Simulation summary

HfCo2Al (space group I4/mmm) / PBEsol / electronic DOS in a window of about ±0.4 eV centered on the Fermi energy: 0.553 states/eV per atom / spin polarization around the Fermi energy: 30.02 % / maximum site-projected spin moment: 0.558 Bohr magnetons
AlPSiS (space group P3m1) / LDA / K_0: 35 GPa
alpha-platinic oxide (space group P-3m1) / rVV10 (remark: without LO-TO splitting) / highest phonon wavenumber at q = 0 (without LO–TO splitting): 536 cm⁻¹ [experiment: highest zone-centre phonon = 560 cm⁻¹ (α, Eg, highest of Raman-active modes only, Raman scattering)]
Rh2CdHg3 (space group Cmmm) / r²SCAN / electronic DOS in a window of about ±0.2 eV centered on the Fermi energy: 0.347 states/eV per atom
Fe3Cu (space group I4/mmm) / r2SCAN+rVV10 / net magnetization: 2.10 Bohr magnetons per atom
LaYRu2Co2B4 (space group C222) / r²SCAN / electronic DOS in a window of about ±0.2 eV centered on the Fermi energy: 0.250 states/eV per atom
AgGeP2 (space group I-42d) / WC / V/N: 20.9 Å3/atom
TaNbPd4 (space group Pmmm) / PET-OMAD-S (machine-learned potential) / Hill shear modulus: 80.93 GPa / VRH Young's modulus: 215.0 GPa / Voigt-Reuss-Hill Poisson ratio ν_VRH: 0.328 / longitudinal sound velocity v_l (polycrystalline): 4.998 km s⁻¹ / speed of sound (shear waves, polycrystal): 2.527 km s⁻¹ / Θ_D (elastic): 339.9 K
CuCNS (space group P63mc), -1% biaxial strain in the (10-10) plane / MACE-MPA-0 (machine-learned potential) / ΔE vs. the undeformed cell: 1.291 meV/atom / mean biaxial stress (tension positive): -1.146 GPa
MgZn3Se3Te (space group Amm2), (001) biaxial strain, ε = +3% / PBEsol / ΔE vs. the undeformed cell: 8.238 meV/atom / mean biaxial stress (tension positive): 1.734 GPa
B2 RuAl (space group Pm-3m), +1% biaxial strain in the (110) plane / r²SCAN / density: 7.918 g/cm³ / nearest-neighbor distance averaged over all atoms: 2.579 Å / smallest first-neighbour distance of aluminum: 2.579 Å / maximum first-shell bond length around aluminum: 2.608 Å / lattice strain perpendicular to the (110) planes: -0.695 % [experiment: unstrained RuAl (B2, Pm-3m): density = 7.95 g/cm³]
Zr2Nb2AlGa (space group Cmcm) / PET-MAD-S 1.6 (machine-learned potential) (remark: doubtful: the cell and its end members may not have kept one structure) / E_mix (ref. ZrNbGa and ZrNbAl, both I4/mmm): -2.316 meV/atom
InSnIBr2 (space group C2/m) / PBEsol / theoretical VBM–CBM gap: 1.16 eV
CaIrCoSi2 (space group I-4m2) / PBEsol (remark: without LO-TO splitting) / highest phonon wavenumber at q = 0 (without LO–TO splitting): 428 cm⁻¹
MgS2 (space group Pnnm) / HSE06 / theoretical direct band gap: 3.157 eV
CaLa2SnO6 (space group R3) / MACE-MPA-0 (machine-learned potential) (remark: without LO-TO splitting) / highest phonon wavenumber at q = 0 (without LO–TO splitting): 566 cm⁻¹
Ba6Sr2MgCa3 (space group Imm2), -0.75% uniaxial strain along [100] / HSE06 / ΔE vs. the undeformed cell: -0.972 meV/atom / σ_uniaxial (tensile > 0): 0.080 GPa
Cu3AgCl4 (space group I-42m), (001) biaxial strain, ε = -0.8% / PBEsol / ΔE vs. the undeformed cell: 0.201 meV/atom / mean biaxial stress (tension positive): -0.201 GPa
PtAu3 (space group C2/m), +2.4% biaxial (001) strain at constant perpendicular cell length / r²SCAN (remark: doubtful: the average over energy may be far from the value at the Fermi level itself, and can even change the other way) / electronic DOS in a window of about ±0.2 eV centered on the Fermi energy: 0.366 states/eV per atom
PtCu2 (space group P-3m1) / HSE06 / V/N: 13.2 Å3/atom
CoAl4 (space group I4/mmm), +1.12% shear deformation between [110] and [001] / rSCAN / electronic DOS in a window of about ±0.2 eV centered on the Fermi energy: 0.393 states/eV per atom
FeNiZn2 (space group P4/mmm) / SevenNet-0 (machine-learned potential) (remark: doubtful: it relaxed to a cell whose proportions differ from the given one's by over 8%; without LO-TO splitting) / highest phonon wavenumber at q = 0 (without LO–TO splitting): 218 cm⁻¹
ferroelectric lithium metaniobate (space group R3c), (11-20) biaxial strain, ε = +0.5% / GW (G0W0@HSE06) / theoretical direct band gap: 5.705 eV [experiment: unstrained LiNbO3 (R3c): smallest direct gap = 3.9 eV (single crystal, 298 K, direct transition)]
Sc3NiCu2 (space group Cmmm), +3% biaxial strain in the (001) plane / PBEsol / electronic DOS in a window of about ±0.2 eV centered on the Fermi energy: 0.726 states/eV per atom / mean biaxial stress (tension positive): 4.232 GPa
α-VIr (space group Cmmm), +2.4% uniaxial strain along [010] / HSE06 / theoretical VBM–CBM gap: 0.00 eV
IrPt3Si8 (space group Pm-3m) / MS-B86bl / V/N: 15.7 Å3/atom
Ag2ZnSiSSe3 (space group Cm), (100) biaxial strain, ε = -2.4% / LDA / ΔE vs. the undeformed cell: 8.531 meV/atom / mean biaxial stress (tension positive): -2.458 GPa
YScAlN3 (space group P3m1), -1.6% uniaxial strain along [1-100] / PBEsol / ΔE vs. the undeformed cell: 2.826 meV/atom / σ_uniaxial (tensile > 0): -4.980 GPa
Ir4P4Te3S (space group R3), +3% biaxial strain in the (0001) plane / HISS / theoretical direct band gap: 2.541 eV / ΔE vs. the undeformed cell: 30.82 meV/atom / mean biaxial stress (tension positive): 8.992 GPa
BaMg2AgAl (space group I4mm) / HISS+SOC / electronic DOS in a window of about ±0.2 eV centered on the Fermi energy: 0.460 states/eV per atom
BaCu2GeS4 (space group P3121), +1.6% biaxial (0001) strain at constant perpendicular cell length / PBEsol (remark: doubtful) / ε(0): 12.2
Al5N2As3 (space group R3m) / GAM / electronic DOS in a window of about ±0.2 eV centered on the Fermi energy: 0.077 states/eV per atom